DFT results

r2SCAN-D4/SMD//B3LYP-D4 with 12 explicit outer waters gives the aqueous equilibrium [Sb(OH)3] + H3PO4 + H2O ⇌ [Sb(H2PO4)(OH)2(H2O)2] (ligand, in any protonation state: phosphate) (remark: not checked against measurements, and ωB97M-V/SMD's mean absolute error on binding constants is 1.8 log units) a log K<sub>eq</sub> at 25 °C of -3.6.
PBE0-D3(BJ)/SMD//B3LYP-D4 with 12 explicit outer waters predicts that the aqueous equilibrium [RuF(OH)3(H2O)2] + HF ⇌ [RuF2(OH)2(H2O)2] + H2O (remark: not checked against measurements, and ωB97M-V/SMD's mean absolute error on binding constants is 1.8 log units) has a log K<sub>eq</sub> at 25 °C of 0.8.
ωB97M-V/SMD//B3LYP-D4 with 12 explicit outer waters plus a DLPNO-CCSD(T) correction found without them predicts that the ligand-exchange equilibrium [NbOF(OH)<sub>3</sub>(H<sub>2</sub>O)]⁻ + HF ⇌ [NbOF<sub>2</sub>(OH)<sub>2</sub>(H<sub>2</sub>O)]⁻ + H<sub>2</sub>O in water (remark: not checked against measurements, and ωB97M-V/SMD's mean absolute error on binding constants is 1.8 log units) has a log K<sub>eq</sub> at 25 °C of 7.8.
r2SCAN-D4/SMD//B3LYP-D4 with no outer waters predicts that the aqueous equilibrium [Zr(OH)4(H2O)2] + C3H4O4 ⇌ [Zr(C3H2O4)(OH)2(H2O)3] + H2O (ligand, in any protonation state: malonate) (remark: not checked against measurements, and ωB97M-V/SMD's mean absolute error on binding constants is 8.1 log units) has a log K<sub>eq</sub> at 25 °C of 9.2.
DLPNO-CCSD(T)/CBS//B3LYP-D4 plus ωB97M-V/SMD solvation with no outer waters gives the uptake of one C<sub>4</sub>H<sub>6</sub>O<sub>6</sub> molecule by [As(OH)<sub>3</sub>](aq) to produce [As(C<sub>4</sub>H<sub>4</sub>O<sub>6</sub>)(OH)](aq) with loss of 2 H<sub>2</sub>O (ligand, in any protonation state: L-tartrate) (remark: not checked against measurements, and ωB97M-V/SMD's mean absolute error on binding constants is 8.1 log units) a log K<sub>eq</sub> at 25 °C of 2.3.
PBE0-D3(BJ)/SMD//B3LYP-D4 with no outer waters predicts that the reaction [MoOF<sub>3</sub>(H<sub>2</sub>O)<sub>2</sub>] + HF ⇌ [MoOF<sub>3</sub>(HF)(H<sub>2</sub>O)] + H<sub>2</sub>O in aqueous solution (remark: not checked against measurements, and ωB97M-V/SMD's mean absolute error on binding constants is 8.1 log units) has a log K<sub>eq</sub> at 25 °C of -4.8.
ωB97M-V/SMD//B3LYP-D4 with 12 explicit outer waters gives the aqueous equilibrium [VO(OH)3] + H3PO4 + H2O ⇌ [VO2(H2PO4)(H2O)3] (ligand, in any protonation state: phosphate) (remark: not checked against measurements, and ωB97M-V/SMD's mean absolute error on binding constants is 1.8 log units) a log K<sub>eq</sub> at 25 °C of 0.7 and a standard Gibbs free energy of reaction at 25 °C of -3.8 kJ/mol.
PBE0-D3(BJ)/SMD//B3LYP-D4 with 12 explicit outer waters predicts that the ligand-exchange equilibrium [Si(C<sub>2</sub>H<sub>3</sub>O<sub>2</sub>)(OH)<sub>4</sub>]⁻ + C<sub>2</sub>H<sub>4</sub>O<sub>2</sub> ⇌ [Si(C<sub>2</sub>H<sub>3</sub>O<sub>2</sub>)<sub>2</sub>(OH)<sub>3</sub>]⁻ + H<sub>2</sub>O in water (ligand, in any protonation state: acetate) (remark: not checked against measurements, and ωB97M-V/SMD's mean absolute error on binding constants is 1.8 log units) has a log K<sub>eq</sub> at 25 °C of 1.5.
PBE0-D3(BJ)/SMD//B3LYP-D4 with 12 explicit outer waters gives the aqueous complexation reaction [MoO<sub>3</sub>(C<sub>2</sub>O<sub>4</sub>)(H<sub>2</sub>O)]²⁻ + C<sub>2</sub>H<sub>2</sub>O<sub>4</sub> = [MoO<sub>2</sub>(C<sub>2</sub>O<sub>4</sub>)<sub>2</sub>]²⁻ + 2 H<sub>2</sub>O (ligand, in any protonation state: oxalate) (remark: not checked against measurements, and ωB97M-V/SMD's mean absolute error on binding constants is 1.8 log units) a log K<sub>eq</sub> at 25 °C of 2.7.
ωB97M-V/SMD//B3LYP-D4 with no outer waters gives the aqueous equilibrium [WO2(OH)2(H2O)2] + C2H4O3 ⇌ [WO(C2H2O3)(OH)2(H2O)] + 2 H2O (ligand, in any protonation state: glycolate) (remark: not checked against measurements, and ωB97M-V/SMD's mean absolute error on binding constants is 8.1 log units) a log K<sub>eq</sub> at 25 °C of 4.5 and a standard Gibbs free energy of reaction at 25 °C of -25.6 kJ/mol.
ωB97M-V/C-PCM//B3LYP-D4 with no outer waters predicts that the reaction [WF<sub>5</sub>(OH)] + HF ⇌ [WF<sub>6</sub>(H<sub>2</sub>O)] in aqueous solution (remark: not checked against measurements, and ωB97M-V/SMD's mean absolute error on binding constants is 8.1 log units) has a log K<sub>eq</sub> at 25 °C of -5.2.
r2SCAN-D4/SMD//B3LYP-D4 with no outer waters and a literature proton hydration energy predicts that the aqueous equilibrium [WO4]²⁻ + Cl⁻ + H2O + H⁺ ⇌ [WO2Cl(OH)3]²⁻ (remark: not checked against measurements, and ωB97M-V/SMD's mean absolute error on binding constants is 8.1 log units) has a log K<sub>eq</sub> at 25 °C of 5.7.
LC-ωPBE-D3(BJ)/SMD//B3LYP-D4 with no outer waters predicts that the aqueous equilibrium [TeO(OH)5]⁻ + C2H2O4 ⇌ [TeO(C2O4)(OH)3]⁻ + 2 H2O (ligand, in any protonation state: oxalate) (remark: not checked against measurements, and ωB97M-V/SMD's mean absolute error on binding constants is 8.1 log units) has a log K<sub>eq</sub> at 25 °C of 6.4.
ωB97M-V/SMD//B3LYP-D4 with 12 explicit outer waters predicts that the reaction [MoO<sub>2</sub>(OH)<sub>2</sub>(H<sub>2</sub>O)] + C<sub>6</sub>H<sub>6</sub>O<sub>3</sub> ⇌ [MoO<sub>2</sub>(C<sub>6</sub>H<sub>5</sub>O<sub>3</sub>)(OH)(H<sub>2</sub>O)] + H<sub>2</sub>O in aqueous solution (ligand, in any protonation state: maltolate) (remark: not checked against measurements, and ωB97M-V/SMD's mean absolute error on binding constants is 1.8 log units) has a log K<sub>eq</sub> at 25 °C of 8.5 and a standard Gibbs free energy of reaction at 25 °C of -48.3 kJ/mol.
ωB97M-V/SMD//B3LYP-D4 with 12 explicit outer waters gives the reaction [As(OH)<sub>3</sub>] + H<sub>3</sub>PO<sub>4</sub> ⇌ [As(H<sub>2</sub>PO<sub>4</sub>)(OH)<sub>2</sub>] + H<sub>2</sub>O in aqueous solution (ligand, in any protonation state: phosphate) (remark: not checked against measurements, and ωB97M-V/SMD's mean absolute error on binding constants is 1.8 log units; a structure keeps a stray imaginary mode) a log K<sub>eq</sub> at 25 °C of -2.6 and a standard Gibbs free energy of reaction at 25 °C of 14.9 kJ/mol.
PBE0-D3(BJ)/SMD//B3LYP-D4 with no outer waters gives the reaction [VO(OH)<sub>3</sub>] + C<sub>3</sub>H<sub>4</sub>O<sub>4</sub> ⇌ [VO(C<sub>3</sub>H<sub>2</sub>O<sub>4</sub>)(OH)(H<sub>2</sub>O)<sub>2</sub>] in aqueous solution (ligand, in any protonation state: malonate) (remark: not checked against measurements, and ωB97M-V/SMD's mean absolute error on binding constants is 8.1 log units) a log K<sub>eq</sub> at 25 °C of -5.4.
ωB97M-V/C-PCM//B3LYP-D4 with no outer waters predicts that the reaction [Ta(C<sub>3</sub>H<sub>2</sub>O<sub>4</sub>)(OH)<sub>3</sub>(H<sub>2</sub>O)] + C<sub>3</sub>H<sub>4</sub>O<sub>4</sub> ⇌ [Ta(C<sub>3</sub>H<sub>2</sub>O<sub>4</sub>)(C<sub>3</sub>H<sub>3</sub>O<sub>4</sub>)(OH)<sub>2</sub>(H<sub>2</sub>O)] + H<sub>2</sub>O in aqueous solution (ligand, in any protonation state: malonate) (remark: not checked against measurements, and ωB97M-V/SMD's mean absolute error on binding constants is 8.1 log units) has a log K<sub>eq</sub> at 25 °C of -2.5.